Computed values

Ag2CdGeS4 in No. 121 by r2SCAN → atomic volume 23.0 Å3/atom
Ca4Mn3O7 in No. 146 by r²SCAN+U → ΔEf -2.70 eV atom⁻¹
LiCr2F6 in C2/c by r2SCAN → theoretical smallest valence-to-conduction band separation at the same k-point 0.66 eV
Sr2PtN2 in I4/mmm by r2SCAN → ΔEf -0.76 eV atom⁻¹